{"formula": "Ca5ZnO6", "sg": "C2/m", "xc": "HSE", "theoretical minimum direct band gap [eV]": 5.15, "theoretical SOC-corrected band gap [eV]": 5.14}